Computed values

formula  symmetry  system  functional  remark  result
Hf₂TaNbN₄  P6̄m2  Hf-site Sn (SnHf), sublattice concentration 1/8  PBEsol  -  density of electronic states g(E) within roughly 0.4 eV on either side of the Fermi level 0.334 states/eV per atom
In₅PAs₄  R3m  -  PET-MAD-S 1.6 (machine-learned potential)  without LO-TO splitting  highest Γ-point phonon frequency 312 cm-1